Calculated properties

Compound; Space group; System; Functional; Remark; Result
Sr-Mg-Pd-Zn compound SrMgPdZn; R3m; -; rev-vdW-DF2; -; DOS near E_F (about ±0.4 eV) 0.492 states/eV per atom
Cr2C; R-3m; -; MS-B86bl; -; DOS near E_F (about ±0.4 eV) 0.858 states/eV per atom
cubic dititanium carbide; -; yttrium at the titanium position, 12.5% Y doping; r2SCAN+rVV10; -; DOS near E_F (about ±0.4 eV) 0.569 states/eV per atom
Ta-Nb-Ru-Co compound TaNbRu5Co; P4/mmm; platinum at the cobalt position, 1-in-4 replacement; HSE06; -; DOS near E_F (about ±0.4 eV) 0.803 states/eV per atom
TiCoP; Pnma; -; HSEsol; -; DOS near E_F (about ±0.4 eV) 0.220 states/eV per atom
Heusler TiCo2Al; Fm-3m; Ta substituting for Co, 6.25% Ta; PBEsol; -; "DOS near E_F (about ±0.4 eV) 0.694 states/eV per atom; spin polarisation near the Fermi level 14.08 %; cell spin magnetic moment 4.101 μB; largest local magnetic moment (spin contribution) 0.536 μB"
Sc-Mn-Al compound Sc2Mn3Al; R-3m; lutetium at the scandium position, 1-in-8 replacement; HSEsol; -; DOS near E_F (about ±0.4 eV) 0.528 states/eV per atom
Pt-Ag compound Pt4Ag; R-3m; -; r2SCAN+SOC; -; DOS near E_F (about ±0.4 eV) 1.068 states/eV per atom
strontium copper arsenide (Sr3Cu4As4); P-3m1; barium at the strontium position (site 2 of 2), 1-in-9 replacement; PBEsol; -; DOS near E_F (about ±0.4 eV) 0.369 states/eV per atom
titanium niobium gallium antimonide (Ti7Nb3Ga3Sb3); P-62m; neutral antimony vacancy defect, 32-site supercell; HSE06; doubtful: the average over energy may be far from the value at the Fermi level itself, and can even change the other way; DOS near E_F (about ±0.4 eV) 0.584 states/eV per atom
vanadium palladium silver sulfide (V2PdAgS4); P-3m1; -; HSE06; -; DOS near E_F (about ±0.4 eV) 0.237 states/eV per atom
TaBSe; R-3m; -; rVV10; -; DOS near E_F (about ±0.4 eV) 0.208 states/eV per atom
V-W compound V4W5; I4/mmm; titanium at the vanadium position, 25% Ti doping; PBEsol; -; DOS near E_F (about ±0.4 eV) 0.898 states/eV per atom
Hf2ZrPdNiCuAl3; Pm; -; BEEF-vdW; -; "DOS near E_F (about ±0.4 eV) 0.616 states/eV per atom; excess enthalpy over a mechanical mixture of P-6 Zr3PdNiCuAl3 and P-6 Hf3PdNiCuAl3 -0.607 meV/atom"
Ca-Pd-Al compound CaPd4Al6; P-6m2; -; AM05; -; DOS near E_F (about ±0.4 eV) 0.351 states/eV per atom
Y4ScSe7; Cm; neutral Sc-on-Y antisite (site 3 of 4), 36-atom cell; HSE06; -; DOS near E_F (about ±0.4 eV) 0.157 states/eV per atom
strontium titanium oxide (Sr4Ti4O11); Pmm2; -; optB88-vdW; -; "DOS near E_F (about ±0.4 eV) 0.291 states/eV per atom; spin polarisation near the Fermi level 6.87 %; largest local magnetic moment (spin contribution) 0.312 μB"
Ba-Mg-La compound BaMg3La2; P4/mmm; neutral lanthanum vacancy defect, 24-site supercell; MS-PBEl; -; DOS near E_F (about ±0.4 eV) 1.044 states/eV per atom
Y-Ni-In-Ga compound Y3NiIn2Ga3; P31m; zinc at the gallium position, 1-in-9 replacement; PBEsol; -; DOS near E_F (about ±0.4 eV) 0.398 states/eV per atom
chromium tin oxide (CrSnO2); R-3m; -; HISS; -; "DOS near E_F (about ±0.4 eV) 0.099 states/eV per atom; spin polarisation near the Fermi level -2.67 %; largest local magnetic moment (spin contribution) 2.660 μB"
magnesium iridium germanide (MgIrGe); P-62m; indium at the germanium position (next to 3 Ir and 6 Mg), 1-in-9 replacement; TPSS; -; DOS near E_F (about ±0.4 eV) 0.330 states/eV per atom
Zr-Nb-Pt compound Zr2NbPt9; P4/mmm; -; HSE06; doubtful: the average over energy may be far from the value at the Fermi level itself, and can even change the other way; DOS near E_F (about ±0.4 eV) 0.489 states/eV per atom
Rh-Co-Al compound Rh2CoAl4; P4/mmm; neutral aluminum antisite on the cobalt site, 28-site supercell; HSE06; -; "DOS near E_F (about ±0.4 eV) 0.290 states/eV per atom; spin polarisation near the Fermi level 9.91 %; cell spin magnetic moment 3.124 μB; largest local magnetic moment (spin contribution) 1.462 μB"
Pd-Cu-Sn compound Pd4CuSn; C2/m; neutral palladium vacancy defect (next to 2 Cu, 7 Pd and 3 Sn), 36-site supercell; HISS; -; DOS near E_F (about ±0.4 eV) 0.274 states/eV per atom